At the HSE level, substitutional titanium on the hafnium site in monoclinic HfO2 (charge +1, spin 1/2, about C1 symmetry, nucleus: Hf with 7 O at 2.03 to 2.23 Å, 2.23 Å from the atom with the most spin) (remark: hardly checked against measurements for such a metal; the isotropic part lacks core polarization) shows an isotropic hyperfine coupling constant of ¹⁷⁷Hf of -14.0 MHz and a dipolar ¹⁷⁷Hf hyperfine coupling constant T (A∥ = a_iso + 2T) of -0.66 MHz.